junction between InSb and InAs0.4375Sb0.5625, pseudomorphic on InAs0.4375Sb0.5625(001); HSE06+SOC (remark: a layer has next to no gap); CBO (InAs0.4375Sb0.5625 relative to InSb): -0.418 eV; VBO (InSb relative to InAs0.4375Sb0.5625): 0.316 eV; theoretical band gap Eg of InSb: 0.116 eV; theoretical band gap Eg of InAs0.4375Sb0.5625: 0.0143 eV
junction between In0.3125Ga0.6875As and GaAs0.75P0.25, pseudomorphic on In0.125Al0.875As(001); HSE06+SOC; CBO (GaAs0.75P0.25 relative to In0.3125Ga0.6875As): 0.393 eV; VBO (In0.3125Ga0.6875As relative to GaAs0.75P0.25): 0.0909 eV; theoretical band gap Eg of In0.3125Ga0.6875As: 0.839 eV; theoretical band gap Eg of GaAs0.75P0.25: 1.32 eV
junction between AlN and Al0.125Ga0.875N, pseudomorphic on AlN(0001); HSE06+SOC; CBO (Al0.125Ga0.875N relative to AlN): -1.28 eV; theoretical band gap Eg of AlN: 5.64 eV; theoretical band gap Eg of Al0.125Ga0.875N: 3.58 eV
junction between β-Al0.5In0.25Ga1.25O3 and β-Al1.5Ga0.5O3, pseudomorphic on β-Al0.5Ga1.5O3(−201); a dielectric-dependent hybrid+SOC; CBO (β-Al1.5Ga0.5O3 relative to β-Al0.5In0.25Ga1.25O3): 0.963 eV; theoretical band gap Eg of β-Al0.5In0.25Ga1.25O3: 5.24 eV; theoretical band gap Eg of β-Al1.5Ga0.5O3: 6.79 eV
junction between β-In0.25Ga1.75O3 and β-Ga2O3, pseudomorphic on β-Al0.25Ga1.75O3(010); a dielectric-dependent hybrid+SOC; CBO (β-Ga2O3 relative to β-In0.25Ga1.75O3): 0.243 eV; theoretical band gap Eg of β-In0.25Ga1.75O3: 4.88 eV; theoretical band gap Eg of β-Ga2O3: 5.11 eV
junction between GaSb and In0.125Ga0.875As0.3125Sb0.6875, pseudomorphic on GaSb(001); HSE06+SOC; CBO (In0.125Ga0.875As0.3125Sb0.6875 relative to GaSb): -0.351 eV; VBO (GaSb relative to In0.125Ga0.875As0.3125Sb0.6875): 0.0632 eV; theoretical band gap Eg of GaSb: 0.589 eV; theoretical band gap Eg of In0.125Ga0.875As0.3125Sb0.6875: 0.302 eV
junction between In0.125Al0.375Ga0.5As and In0.5625Al0.4375As, pseudomorphic on InP(001); HSE06+SOC; CBO (In0.5625Al0.4375As relative to In0.125Al0.375Ga0.5As): -0.0977 eV; VBO (In0.125Al0.375Ga0.5As relative to In0.5625Al0.4375As): 0.169 eV; theoretical band gap Eg of In0.125Al0.375Ga0.5As: 1.22 eV; theoretical band gap Eg of In0.5625Al0.4375As: 1.29 eV
junction between In0.9375Ga0.0625As and GaAs0.1875Sb0.8125, pseudomorphic on In0.9375Al0.0625As(001); HSE06+SOC; CBO (GaAs0.1875Sb0.8125 relative to In0.9375Ga0.0625As): 0.676 eV; VBO (In0.9375Ga0.0625As relative to GaAs0.1875Sb0.8125): -0.515 eV; theoretical band gap Eg of In0.9375Ga0.0625As: 0.315 eV; theoretical band gap Eg of GaAs0.1875Sb0.8125: 0.476 eV
junction between In0.6875Al0.3125P0.625Sb0.375 and In0.875Al0.125As, pseudomorphic on InAs0.6875P0.3125(001); HSE06+SOC; CBO (In0.875Al0.125As relative to In0.6875Al0.3125P0.625Sb0.375): -0.665 eV; VBO (In0.6875Al0.3125P0.625Sb0.375 relative to In0.875Al0.125As): 0.159 eV; theoretical band gap Eg of In0.6875Al0.3125P0.625Sb0.375: 1.08 eV; theoretical band gap Eg of In0.875Al0.125As: 0.570 eV
junction between In0.4375Ga0.5625As0.5625P0.4375 and Al0.5Ga0.5As, pseudomorphic on GaAs0.5625P0.4375(001); HSE06+SOC; CBO (Al0.5Ga0.5As relative to In0.4375Ga0.5625As0.5625P0.4375): 0.281 eV; VBO (In0.4375Ga0.5625As0.5625P0.4375 relative to Al0.5Ga0.5As): 0.192 eV; theoretical band gap Eg of In0.4375Ga0.5625As0.5625P0.4375: 1.33 eV; theoretical band gap Eg of Al0.5Ga0.5As: 1.80 eV
In0.5625Ga0.4375As/In0.125Ga0.875As0.25P0.75 on In0.125Al0.875As(001); HSE06+SOC; CBO (In0.125Ga0.875As0.25P0.75 relative to In0.5625Ga0.4375As): 0.621 eV; VBO (In0.5625Ga0.4375As relative to In0.125Ga0.875As0.25P0.75): 0.324 eV; theoretical band gap Eg of In0.5625Ga0.4375As: 0.660 eV; theoretical band gap Eg of In0.125Ga0.875As0.25P0.75: 1.61 eV
junction between Al0.25Ga0.75As and Al0.1875Ga0.8125As0.75P0.25, pseudomorphic on GaAs(001); HSE06+SOC; CBO (Al0.1875Ga0.8125As0.75P0.25 relative to Al0.25Ga0.75As): 0.0721 eV; VBO (Al0.25Ga0.75As relative to Al0.1875Ga0.8125As0.75P0.25): 0.0359 eV; theoretical band gap Eg of Al0.25Ga0.75As: 1.62 eV; theoretical band gap Eg of Al0.1875Ga0.8125As0.75P0.25: 1.73 eV
junction between In0.5625Ga0.4375As and In0.5Al0.4375Ga0.0625As, pseudomorphic on In0.375Al0.625As(001); HSE06+SOC; CBO (In0.5Al0.4375Ga0.0625As relative to In0.5625Ga0.4375As): 0.440 eV; VBO (In0.5625Ga0.4375As relative to In0.5Al0.4375Ga0.0625As): 0.275 eV; theoretical band gap Eg of In0.5625Ga0.4375As: 0.625 eV; theoretical band gap Eg of In0.5Al0.4375Ga0.0625As: 1.34 eV
Zn0.75Mg0.25Se/Ge0.875Sn0.125 on GaAs(110); HSE06+SOC (remark: this method failed a lab check: barrier for electrons); CBO (Ge0.875Sn0.125 relative to Zn0.75Mg0.25Se): -0.304 eV
junction between In0.875Ga0.125As and In0.75Al0.25As, pseudomorphic on In0.75Al0.25As(001); HSE06+SOC; CBO (In0.75Al0.25As relative to In0.875Ga0.125As): 0.330 eV; VBO (In0.875Ga0.125As relative to In0.75Al0.25As): 0.168 eV; theoretical band gap Eg of In0.875Ga0.125As: 0.353 eV; theoretical band gap Eg of In0.75Al0.25As: 0.851 eV
junction between InP and Al0.5625Ga0.4375As0.625Sb0.375, pseudomorphic on InP(001); HSE06+SOC; CBO (Al0.5625Ga0.4375As0.625Sb0.375 relative to InP): 0.625 eV; VBO (InP relative to Al0.5625Ga0.4375As0.625Sb0.375): -0.578 eV; theoretical band gap Eg of InP: 1.38 eV; theoretical band gap Eg of Al0.5625Ga0.4375As0.625Sb0.375: 1.43 eV
junction between AlAs0.8125P0.1875 and Al0.5625Ga0.4375As0.3125P0.6875, pseudomorphic on GaAs(110); HSE06+SOC; CBO (Al0.5625Ga0.4375As0.3125P0.6875 relative to AlAs0.8125P0.1875): 0.0993 eV; VBO (AlAs0.8125P0.1875 relative to Al0.5625Ga0.4375As0.3125P0.6875): -0.114 eV; theoretical band gap Eg of AlAs0.8125P0.1875: 1.99 eV; theoretical band gap Eg of Al0.5625Ga0.4375As0.3125P0.6875: 1.97 eV
junction between AlN and Al0.75Ga0.25N, pseudomorphic on AlN(0001); HSE06+SOC; CBO (Al0.75Ga0.25N relative to AlN): -0.467 eV; theoretical band gap Eg of AlN: 5.64 eV; theoretical band gap Eg of Al0.75Ga0.25N: 5.04 eV
junction between β-Ga2O3 and β-Al0.75In0.5Ga0.75O3, pseudomorphic on β-Ga2O3(001); a dielectric-dependent hybrid+SOC; CBO (β-Al0.75In0.5Ga0.75O3 relative to β-Ga2O3): 0.0611 eV; theoretical band gap Eg of β-Ga2O3: 5.04 eV; theoretical band gap Eg of β-Al0.75In0.5Ga0.75O3: 4.99 eV
junction between Al0.5Ga0.5As and In0.6875Al0.0625Ga0.25As0.375P0.625, pseudomorphic on GaAs(001); HSE06+SOC; CBO (In0.6875Al0.0625Ga0.25As0.375P0.625 relative to Al0.5Ga0.5As): -0.521 eV; VBO (Al0.5Ga0.5As relative to In0.6875Al0.0625Ga0.25As0.375P0.625): -0.129 eV; theoretical band gap Eg of Al0.5Ga0.5As: 1.96 eV; theoretical band gap Eg of In0.6875Al0.0625Ga0.25As0.375P0.625: 1.31 eV
junction between Al0.1875Ga0.8125As0.75P0.25 and In0.375Al0.25Ga0.375As, pseudomorphic on GaAs(001); HSE06+SOC; CBO (In0.375Al0.25Ga0.375As relative to Al0.1875Ga0.8125As0.75P0.25): -0.346 eV; VBO (Al0.1875Ga0.8125As0.75P0.25 relative to In0.375Al0.25Ga0.375As): -0.183 eV; theoretical band gap Eg of Al0.1875Ga0.8125As0.75P0.25: 1.73 eV; theoretical band gap Eg of In0.375Al0.25Ga0.375As: 1.20 eV
BaZrO3/BiScO3 on LaInO3(001); a dielectric-dependent hybrid+SOC (remark: this method failed a lab check: barrier for electrons); CBO (BiScO3 relative to BaZrO3): -1.02 eV
junction between InAs and InP, pseudomorphic on InP(001); HSE06+SOC; CBO (InP relative to InAs): 0.485 eV; VBO (InAs relative to InP): 0.581 eV; theoretical band gap Eg of InAs: 0.319 eV; theoretical band gap Eg of InP: 1.38 eV [lab value: the interface of InP with InAs: conduction band offset = 0.5 eV (InP's edge is the higher)]
AlAs0.1875Sb0.8125/AlSb on AlAs0.1875Sb0.8125(001); HSE06+SOC; CBO (AlSb relative to AlAs0.1875Sb0.8125): 0.0488 eV; VBO (AlAs0.1875Sb0.8125 relative to AlSb): -0.145 eV; theoretical band gap Eg of AlAs0.1875Sb0.8125: 1.49 eV; theoretical band gap Eg of AlSb: 1.40 eV
LaGaO3/AgTaO3 on SrTiO3(001); a dielectric-dependent hybrid+SOC (remark: this method failed a lab check: barrier for electrons); CBO (AgTaO3 relative to LaGaO3): -1.82 eV
InAs0.9375Sb0.0625/In0.8125Al0.0625Ga0.125As on InAs(001); HSE06+SOC; CBO (In0.8125Al0.0625Ga0.125As relative to InAs0.9375Sb0.0625): 0.0807 eV; VBO (InAs0.9375Sb0.0625 relative to In0.8125Al0.0625Ga0.125As): 0.0677 eV; theoretical band gap Eg of InAs0.9375Sb0.0625: 0.212 eV; theoretical band gap Eg of In0.8125Al0.0625Ga0.125As: 0.360 eV
junction between Si0.1875Ge0.78125Sn0.03125 and Ge, pseudomorphic on Ge(110); HSE06+SOC; CBO (Ge relative to Si0.1875Ge0.78125Sn0.03125): -0.0132 eV; VBO (Si0.1875Ge0.78125Sn0.03125 relative to Ge): -0.102 eV; theoretical band gap Eg of Si0.1875Ge0.78125Sn0.03125: 0.831 eV; theoretical band gap Eg of Ge: 0.716 eV
GaAs/Al0.5Ga0.5As0.375P0.625 on Al0.5Ga0.5P(001); HSE06+SOC; CBO (Al0.5Ga0.5As0.375P0.625 relative to GaAs): -0.274 eV; VBO (GaAs relative to Al0.5Ga0.5As0.375P0.625): 0.730 eV; theoretical band gap Eg of GaAs: 1.48 eV; theoretical band gap Eg of Al0.5Ga0.5As0.375P0.625: 1.93 eV
junction between Al0.1875Ga0.8125N and In0.0625Al0.1875Ga0.75N, pseudomorphic on Al0.1875Ga0.8125N(0001); HSE06+SOC; CBO (In0.0625Al0.1875Ga0.75N relative to Al0.1875Ga0.8125N): -0.185 eV; theoretical band gap Eg of Al0.1875Ga0.8125N: 3.60 eV; theoretical band gap Eg of In0.0625Al0.1875Ga0.75N: 3.33 eV
GaAs/In0.1875Ga0.8125As0.625P0.375 on GaAs(001); HSE06+SOC; CBO (In0.1875Ga0.8125As0.625P0.375 relative to GaAs): 0.0252 eV; VBO (GaAs relative to In0.1875Ga0.8125As0.625P0.375): 0.131 eV; theoretical band gap Eg of GaAs: 1.30 eV; theoretical band gap Eg of In0.1875Ga0.8125As0.625P0.375: 1.46 eV
junction between Hg0.0625Zn0.6875Cd0.25Se and Al0.9375Ga0.0625As, pseudomorphic on Al0.9375Ga0.0625As(110); HSE06+SOC (remark: this method failed a lab check: barrier for electrons); CBO (Al0.9375Ga0.0625As relative to Hg0.0625Zn0.6875Cd0.25Se): 0.537 eV
junction between In0.875Ga0.125As and In0.8125Al0.0625Ga0.125As0.4375Sb0.5625, pseudomorphic on AlSb(001); HSE06+SOC; CBO (In0.8125Al0.0625Ga0.125As0.4375Sb0.5625 relative to In0.875Ga0.125As): 0.401 eV; VBO (In0.875Ga0.125As relative to In0.8125Al0.0625Ga0.125As0.4375Sb0.5625): -0.330 eV; theoretical band gap Eg of In0.875Ga0.125As: 0.119 eV; theoretical band gap Eg of In0.8125Al0.0625Ga0.125As0.4375Sb0.5625: 0.190 eV